Within DFT-PBE, ordered Cs₀.₇₅Rb₀.₂₅F [Pm3̄m] is found to have an enthalpy of mixing ΔH_mix from the Fm3̄m end members CsF and RbF of 10.53 meV/atom.